* La3PdIn5 (P-62m): r2SCAN ΔH$_f$ -0.75 eV atom⁻¹